Calculated properties

AM05 gives ThPtSn in F-43m (remark: without LO-TO splitting) a maximum zone-center phonon frequency (no LO-TO splitting) of 144 cm⁻¹.
DFT (PBE) predicts that Mn5Ga3Al2 in C2/m (spins ferromagnetic) has a length of lattice vector a of 8.201 Å, a lattice parameter b of 3.834 Å, a lattice constant c of 8.483 Å, a mass per unit volume of 6.703 g/cc, an average nearest-neighbour interatomic distance of 2.627 Å and a lattice angle β of the conventional cell of 92.59 deg.
DFT (PBEsol) predicts that yttrium orthoniobate (YNbO4) in P-4m2 has a harmonic average of the effective mass of holes over crystal directions of 1.366 m0.
DFT (PBE) predicts that RbLaCuO3 in Imm2 (at 2 GPa) has a near-Fermi-level density of states (DOS, window half-width ≈ 0.2 eV) of 0.168 states/eV per atom.
DFT (PBEsol) gives TiSn3S8 in R-3m a m_e* of 0.63 m0.
revPBE predicts that Ba2FeTeO6 in Fm-3m has a net magnetic moment μ of 0.42 μ_B/atom.
DFT (PBEsol) predicts that HfGe4SiN8 in C2/m has a shortest N–X distance (X in the first shell) of 1.864 Å and a largest N–ligand distance in the first coordination shell of 2.115 Å.
DFT (PBEsol) gives AuGaTe2 in R-3m (remark: without LO-TO splitting) a maximum zone-center phonon frequency (no LO-TO splitting) of 145 cm⁻¹.